First-principles data

Compound, Symmetry, Case, Functional, Remark, Surface energy [J m-2]
NaSmSe2(11-20) slab, "R-3m, #166", film thickness 4.2 Å, PET-OMat-S (machine-learned potential), -, 0.50
Co3Ni2Al5(110) slab, "P4/mmm, #123", film thickness 8.0 Å, HSE06, doubtful: it includes the strain energy of another functional's geometry, 2.21
Ta3Au(110) slab, "P4/mmm, #123", film thickness 7.1 Å, PET-MAD-S 1.6 (machine-learned potential), -, 2.26
WCuAl(0001) slab, "P3112, #151", film thickness 10.6 Å, PET-MAD-S 1.6 (machine-learned potential), -, 1.77
Ag2Cu5(10-11) slab, "R-3m, #166", film thickness 11.5 Å, vdW-DF2, doubtful: it includes the strain energy of another functional's geometry, 0.62
Sr2MgZn, Fm-3m, "(110) surface, 5.6 Å film", PBEsol, -, 0.51
FrGaSSe(100) slab, "P-1, #2", film thickness 11.1 Å, r2SCAN, -, 0.37
Rb2AgVSe4(100) slab, "Fddd, #70", film thickness 4.4 Å, r2SCAN, -, 0.67
UPTe(100) slab, "I4/mmm, #139", film thickness 4.0 Å, HISS, doubtful: it includes the strain energy of another functional's geometry, 0.35
MoIr4Cu3Al4, C2, "(100) surface, 8.1 Å film", PBEsol, -, 2.36
Rb2MgCl2I2, I4/mmm, "(100) surface, 12.7 Å film", r2SCAN+rVV10, -, 0.29
Nb8Ge(100) slab, "Fmmm, #69", film thickness 9.2 Å, PBEsol, -, 2.25
Fe4ZnGa(100) slab, "C2/m, #12", film thickness 14.0 Å, r2SCAN, -, 2.33
Pt3Cu4(100) slab, "I4/mmm, #139", film thickness 6.8 Å, r2SCAN, -, 1.90
BaLaCuS3(010) slab, "P21/m, #11", film thickness 4.1 Å, MACE-MPA-0 (machine-learned potential), -, 0.53
GeSe(100) slab, "Imm2, #44", film thickness 11.3 Å, r2SCAN+rVV10, -, 0.48
LaIr, P63/mmc, "(10-10) surface, 7.7 Å film", PET-OMAD-S (machine-learned potential), -, 0.94
Al5NAs4(010) slab, "Cm, #8", film thickness 7.7 Å, HSE06, -, 0.64
LaNi2In(10-10) slab, "P63/mmc, #194", film thickness 11.5 Å, HSE06, doubtful: it includes the strain energy of another functional's geometry, 1.42
Ti2Pt3Zn(100) slab, "C2/m, #12", film thickness 12.3 Å, r2SCAN, -, 1.94
Pt6Cu5As, Immm, "(001) surface, 11.8 Å film", HSE06, doubtful: it includes the strain energy of another functional's geometry, 1.89
TiSe2(001) slab, "Fd-3m, #227", film thickness 12.6 Å, vdW-DF3-opt2, -, 0.55
FeCoPt(110) slab, "I4mm, #107", film thickness 3.8 Å, PBEsol, -, 2.46
Ag8Al(100) slab, "I4/mmm, #139", film thickness 12.8 Å, r2SCAN+D4, doubtful: it includes the strain energy of another functional's geometry, 1.28
Sc2Au3Ag(110) slab, "P4mm, #99", film thickness 9.9 Å, r2SCAN+SOC, doubtful: it includes the strain energy of another functional's geometry, 1.21
Ti6CN2(001) slab, "P42/mnm, #136", film thickness 9.1 Å, r2SCAN, -, 2.88
ScTi2Zn6(10-10) slab, "P6/mmm, #191", film thickness 19.1 Å, PBEsol, -, 1.76
NiAgBi2(10-10) slab, "P-3m1, #164", film thickness 11.1 Å, r2SCAN, -, 0.61
K2PdS2(100) slab, "Immm, #71", film thickness 7.2 Å, PBEsol, -, 0.83
CaTa2O6(010) slab, "C2/m, #12", film thickness 3.8 Å, r2SCAN, -, 0.92
Ni3Fe(11-20) slab, "R-3m, #166", film thickness 7.4 Å, EAM (force field), -, 1.97
CsNaZnS2, C2/c, "(100) surface, 10.0 Å film", PBEsol, -, 0.50